Simulation summary

DFT-PBE run on K₄BeP₂ [R-3m, rhombohedral] finished: conduction-band effective mass = 0.30 m_e
GW (G₀W₀@PBE) run on ordered Ga₀.₅Al₀.₅N [P3m1, trigonal], ordered, space group P3m1, 17% unlike pairs finished: theoretical electronic band gap = 3.72 eV
PET-OMat-S (machine-learned potential) run on Ge2SnN4 [Cc] finished: min. optical phonon freq. at Γ (imag. as negative) = 94.80 1/cm
DFT-PBE run on Tm3Mn2Ni11C2 [Cmmm] finished: volume = 12.8 A^3/atom
HSE06@PBE run on calcite LuBO3 [R-3c], -1% biaxial strain in the (0001) plane finished: theoretical direct band gap = 7.434 eV
PET-OMat-S (machine-learned potential) run on Cu₂Ni [I4/mmm, tetragonal] finished: heat of formation = 0.01 eV/atom
DFT-PBEsol run on TiCo [P4/nmm, tetragonal] finished: crystallographic density Dx = 6.831 g/cm³, average nearest-neighbor distance = 2.444 angstrom, lattice constant a = 3.005 angstrom, unit-cell edge length c = 5.749 angstrom, mean bond length between the Co site and its 9 nearest neighbours = 2.547 angstrom
PET-OMat-S (machine-learned potential) run on Mg3Se2Te [P3m1] finished: volume = 29.4 A^3/atom